Calculated properties

[DFT-r2SCAN] diamond cubic Si, C–Cl complex (C_Si–Clᵢ), charge state -1, Cs symmetry, close to C3v: average distance between the defect C and its 3 neighbouring Si atoms in a supercell of 64 lattice sites sampled at a single k-point = 1.907 Å, Cl-Si bond distance at the defect in the 64-site cell with one k-point = 2.044 Å, net integrated spin magnetization = 0 μB